Dy2O3 in Ia-3, aluminum interstitial defect, atoms exchanged with reservoirs of the pure elements
functional: HSE06
remark: a lower state may be missing; the guest's 4f shell is frozen; not checked against measurements
formation energy at the VBM for charge state -1: 9.77 eV

cadmoselite (CdSe), chromium interstitial defect, under the most favourable growth conditions for the dopant, Δμ_Cr = -0.02 eV relative to the elemental phase
functional: r2SCAN+rVV10 with HSE06 band edges
remark: a lower state may be missing; an unsure finite-size correction; not checked against measurements
formation energy at the VBM for charge state +3: -0.56 eV

normal spinel MgAl2O4, lanthanum on the aluminum site, under the most favourable growth conditions for the dopant, Δμ_La = -1.4 eV and Δμ_Al = -0.17 eV relative to the elemental phases
functional: r2SCAN with HSE06 band edges + a polaron self-interaction correction
remark: not converged with the cell's size; not checked against measurements
formation energy at the VBM for charge state +1: 3.29 eV

zinc-blende GaAs in F-43m, interstitial Cl, in the growth that favours it most, with chemical potentials relative to the elements of -1.45 eV for Cl
functional: r2SCAN with HSE06 band edges
remark: a lower state may be missing; not checked against measurements
formation energy at the VBM for charge state +1: 2.63 eV
formation energy at the VBM for charge state -1: 4.56 eV
energy of defect formation with the Fermi level at the gap centre: 3.31 eV